First-principles data

With PBE+D3(BJ), we obtain for Bi<sub>2</sub>ITe [R-3m] (-1.2% biaxial strain parallel to (0001)) a strain normal to the (0001) plane of 1.488 %.

Calculations on N<sub>3</sub>Nb<sub>2</sub>Ta [P-6m2] (+1.5% biaxial strain parallel to (0001)) with PBEsol yield a strain normal to the (0001) plane of -0.525 %.

Calculations on Mo<sub>7</sub>N<sub>8</sub>W [P-6m2] (-0.8% biaxial strain parallel to (0001)) with PBE yield a strain normal to the (0001) plane of 0.427 %.

With PBEsol, we obtain for Li2NbBiO6 [R3] (+1.2% biaxial strain in the (0001) plane) a strain normal to the (0001) plane of -0.160 %.

Calculations on Ni3Fe [R-3m] (-1% biaxial strain in the (0001) plane) with PBEsol yield a strain normal to the (0001) plane of 0.528 %.

With PBE, we obtain for AsBa<sub>2</sub>Br<sub>2</sub>Cs [P-6m2] (+0.75% biaxial strain parallel to (0001)) a strain normal to the (0001) plane of -0.379 %.

With PBE+D3(BJ), we obtain for Bi<sub>3</sub>Se<sub>2</sub>Te [P-3m1] (+3% biaxial strain parallel to (0001)) a strain normal to the (0001) plane of -3.466 %.

Calculations on MgSe<sub>2</sub>Sr [R-3m] (-2.25% biaxial strain parallel to (0001)) with PBEsol yield a strain normal to the (0001) plane of 1.674 %.

With PBEsol, we obtain for GaIn<sub>3</sub>O<sub>6</sub> [R3] (+2% biaxial strain parallel to (0001)) a strain normal to the (0001) plane of -1.916 %.

Calculations on calcite LuBO3 [R-3c] (+1% biaxial strain in the (0001) plane) with r²SCAN yield a strain normal to the (0001) plane of -1.222 %.

Calculations on Al<sub>2</sub>CuIrSc<sub>4</sub> [R-3m] (+0.5% biaxial strain parallel to (0001)) with PBE yield a strain normal to the (0001) plane of -0.241 %.

With PBEsol, we obtain for Br<sub>12</sub>PtRb<sub>4</sub>Ti [P-3m1] (-0.8% biaxial strain parallel to (0001)) a strain normal to the (0001) plane of 0.248 %.

Calculations on Ge<sub>2</sub>MgO<sub>6</sub>Zn [R3] (-2% biaxial strain parallel to (0001)) with PBEsol yield a strain normal to the (0001) plane of 1.388 %.

Calculations on BiSbTe2 [P3m1] (-1.2% biaxial strain in the (0001) plane) with PBE+D3(BJ) yield a strain normal to the (0001) plane of 1.368 %.

With PBE, we obtain for Hf5CN4 [R-3m] (-1.5% biaxial strain in the (0001) plane) a strain normal to the (0001) plane of 1.185 %.

With PBE, we obtain for As<sub>4</sub>B<sub>2</sub>Ga<sub>3</sub>Sb [R3m] (-1% biaxial strain parallel to (0001)) a strain normal to the (0001) plane of 0.368 %.

With PBEsol, we obtain for Al<sub>2</sub>N<sub>5</sub>Sc<sub>3</sub> [R-3m] (+2.4% biaxial strain parallel to (0001)) a strain normal to the (0001) plane of -0.940 %.

With PBE+D3(BJ), we obtain for Mo4SSe7 [P3m1] (-1.5% biaxial strain in the (0001) plane) a strain normal to the (0001) plane of 0.623 %.

Calculations on NiCu4Al2 [R3m] (+0.75% biaxial strain in the (0001) plane) with PBE yield a strain normal to the (0001) plane of -0.492 %.

Calculations on SSeTeZn<sub>3</sub> [P3m1] (-1.5% biaxial strain parallel to (0001)) with PBE yield a strain normal to the (0001) plane of 0.894 %.

With PBE+D3(BJ), we obtain for Ga<sub>3</sub>InSSe<sub>3</sub> [P3m1] (+2.25% biaxial strain parallel to (0001)) a strain normal to the (0001) plane of -1.534 %.

Calculations on Zr10Al3Sb3 [P-62m] (+1.2% biaxial strain in the (0001) plane) with PBE yield a strain normal to the (0001) plane of -0.537 %.

With PBE+D3(BJ), we obtain for GaIn<sub>3</sub>S<sub>2</sub>Se<sub>2</sub> [P3m1] (+1.5% biaxial strain parallel to (0001)) a strain normal to the (0001) plane of -0.999 %.

With PBE, we obtain for HgIn [R-3m] (-1.5% biaxial strain parallel to (0001)) a strain normal to the (0001) plane of 1.721 %.